* Cs2MoBr6 in Fm-3m, Cl substituting for Br, 1 in 24: r²SCAN lattice constant a 10.82 angstrom, d$_{avg}$ (doped site to nearest atom) 2.382 angstrom, relative variation of the volume per atom 0.312 %
* HfMoAs in No. 157, $\mathrm{Sn_{As}}$ (9-fold site), 1 of 9 replaced: r²SCAN lattice constant a 7.147 angstrom, c-axis length 3.476 angstrom, average of the 9 shortest interatomic distances from the doping site 2.839 angstrom, relative variation of the volume per atom 1.739 %
* ScNi$_4$As$_2$ in No. 136, $\mathrm{Zr_{Sc}}$, 1 of 4 replaced: r²SCAN lattice constant a 7.043 angstrom, c-axis length 3.712 angstrom, average of the 18 shortest interatomic distances from the doping site 3.020 angstrom, relative variation of the volume per atom -0.023 %
* CrPd8 in I4/mmm: PBEsol (remark: not the ground state) lattice constant a 8.189 angstrom, c-axis length 3.844 angstrom, calculated density 11.64 g/cm³, average nearest-neighbor distance 2.691 angstrom, minimum interatomic distance 2.680 angstrom
* thallium cyanamide in No. 2: r²SCAN lattice constant a 5.322 angstrom, lattice parameter b 6.857 angstrom, c-axis length 9.837 angstrom
* Hg2Zn2STe3 in Cm, Sb substituting for Zn (next to 4 Te), 1 in 8: r²SCAN lattice constant a 16.22 angstrom, lattice parameter b 4.475 angstrom, c-axis length 7.625 angstrom, average of the 4 shortest interatomic distances from the doping site 2.945 angstrom, relative variation of the volume per atom 3.635 %
* CaCu$_2$O$_3$ in No. 59, $\mathrm{In_{Ca}}$, 1 of 8 replaced: r²SCAN lattice constant a 4.107 angstrom, lattice parameter b 9.993 angstrom, c-axis length 3.525 angstrom, average of the 6 shortest interatomic distances from the doping site 2.215 angstrom, relative variation of the volume per atom -0.832 %
* Ga$_4$Al$_3$P$_4$As$_3$ in No. 8: HSE06 lattice constant a 17.12 angstrom, lattice parameter b 3.932 angstrom, c-axis length 9.628 angstrom
* YWN$_3$ in No. 26: HSE06 lattice constant a 3.573 angstrom, lattice parameter b 5.930 angstrom, c-axis length 6.052 angstrom, calculated density 8.152 g/cm³, average nearest-neighbor distance 1.936 angstrom, minimum interatomic distance 1.797 angstrom
* Zr$_7$C$_2$N$_5$ in No. 12: r²SCAN lattice constant a 5.667 angstrom, lattice parameter b 3.272 angstrom, c-axis length 18.77 angstrom
* Ti$_2$V$_2$GaS$_8$ in No. 44, $\mathrm{Hf_{Ti}}$, 1 of 4 replaced: PBEsol lattice constant a 6.777 angstrom, lattice parameter b 6.971 angstrom, c-axis length 9.759 angstrom, average of the 6 shortest interatomic distances from the doping site 2.511 angstrom, relative variation of the volume per atom 1.815 %
* ScCuSe$_2$ in No. 10, $\mathrm{I_{Se}}$ (next to 2 Cu and 3 Sc), 1 of 16 replaced: PBEsol lattice constant a 6.298 angstrom, lattice parameter b 3.864 angstrom, c-axis length 6.640 angstrom, average of the 5 shortest interatomic distances from the doping site 3.042 angstrom, relative variation of the volume per atom 0.934 %
* monoclinic caustic soda in No. 11: r²SCAN lattice constant a 3.375 angstrom, lattice parameter b 3.366 angstrom, c-axis length 5.653 angstrom
* Y2HfIrSi2 in P-4m2: r²SCAN lattice constant a 4.024 angstrom, c-axis length 7.463 angstrom, calculated density 8.309 g/cm³, average nearest-neighbor distance 2.780 angstrom, mean bond length at the Hf site for 8-fold coordination 2.769 angstrom
* LiTaO3 in Cmcm, Mo substituting for Ta, 1 in 6: PBEsol lattice constant a 6.542 angstrom, lattice parameter b 7.594 angstrom, c-axis length 5.611 angstrom, average of the 5 shortest interatomic distances from the doping site 1.922 angstrom, relative variation of the volume per atom -0.280 %
* cadmium gallium oxide in No. 111, $\mathrm{Ge_{Ga}}$, 1 of 8 replaced: r²SCAN lattice constant a 4.344 angstrom, c-axis length 5.276 angstrom, average of the 4 shortest interatomic distances from the doping site 1.778 angstrom, relative variation of the volume per atom 1.230 %